Within rev-vdW-DF2, the band of the rock of NH2 bonded to Si (3 modes per cell) at the reacting site before the step N-H* + Si(nPr)(OMe)3 → N-Si(nPr)(OMe)2* + MeOH on β-phase Si$_3$N$_4$ (0001) surface with areal densities of 6.0 NH$_2$/nm² and 6.0 NH/nm² (cell covering 1.5 square nanometres) (remark: not checked against measurements) is found to have a per-cell infrared absorption intensity for light polarized normal to the surface of 3.6 km/mol.
Within PBEsol, the band of the bend of OH bonded to Al (mixed with the Al-O stretch of OH bonded to Al; one mode per cell) at the reacting site after the step O-H* + SiMe3(NMe2) → O-SiMe3* + HNMe2 on AlN(10$\bar{1}$0) slab with a single H adsorbed on every top-layer N and a single OH on every top-layer Al (cell covering 0.9 square nanometres) (remark: not checked against measurements; the product may have lower forms; rough, from few k-points) is found to have an IR band intensity per simulation cell (sum over both field directions parallel to the surface) of 110 km/mol.
Within rev-vdW-DF2, the band of the Si-O stretch of O bonded to Hf and Si (mixed with the Hf-O stretch of O bonded to Hf and Si; one mode per cell) at the reacting site before the step O-HfCl3* + glycol → O-HfCl2(OCH2CH2OH)* + HCl (earlier: HfCl4 binds at O-H and loses Cl as HCl) on alpha-cristobalite SiO$_2$ (101) surface carrying 4.9 × 10¹⁴ single silanols/cm² (cell covering 1.6 square nanometres) (remark: not checked against measurements) is found to have a per-cell infrared absorption intensity for light polarized normal to the surface of 400 km/mol.
The band of the antisymmetric B-H stretch of BH2 bonded to Si and Sn (one mode per cell) at the reacting site after the step BH3(g) → BH2* + H* (at the two atoms of one dimer (bare Si and bare Sn)) on clean Si(001)-2×1 (2.4 nm² cell) was studied in PBEsol (remark: not checked against measurements; the product may have lower forms), where its per-cell infrared absorption intensity for light polarized normal to the surface equals 0.0 km/mol.
The band of the skeletal bend at Mo bonded to Cl, two O and S (one mode per cell) at the reacting site after the step S-H* + MoO2Cl2 → S-MoO2Cl* + HCl on Ge(100)-(2×1), with one SH and one H on each dimer, and every SH on the same side of the row (1.3 nm² cell) was studied in PBEsol (remark: not checked against measurements; the product may have lower forms; rough, from few k-points), where its IR band intensity per simulation cell (sum over both field directions parallel to the surface) equals 1.2 km/mol.
Within r2SCAN+rVV10, the band of the skeletal bend at Al bonded to C and three O (the lower in wavenumber of 2 such; 2 modes per cell) at the reacting site before the step O-AlMe(OiPr)* + H2O → O-Al(OH)(OiPr)* + CH4 (earlier: AlMe2(OiPr) monomer binds at O-H and loses Me as CH4) on amorphous InGaZnO$_4$ with 6.9 OH/nm² (cell covering 1.2 square nanometres) (remark: not checked against measurements; one small patch, and a learned potential made the glass) is found to have a per-cell infrared absorption intensity for light polarized normal to the surface of 11 km/mol.
The band of the wag of H bonded to Mo and Si (one mode per cell) at the reacting site before the step Cl* + SiH3* → SiH3Cl (earlier: SiH3Cl dissociates at its bond to Cl) on pristine Mo(110) (cell covering 1.1 square nanometres) was studied in PBEsol (remark: not checked against measurements), where its per-cell infrared absorption intensity for light polarized normal to the surface equals 0.0 km/mol.
The band of the antisymmetric Si-C stretch of CH3 bonded to Si (mixed with the rock of CH3 bonded to Si; one mode per cell) at the reacting site after the step SiMe3(NMe2) → SiMe3* + NMe2* on clean InP(110) (cell covering 1.5 square nanometres) was studied in rev-vdW-DF2 (remark: not checked against measurements; the product may have lower forms), where its per-cell infrared absorption intensity for light polarized normal to the surface equals 0.5 km/mol.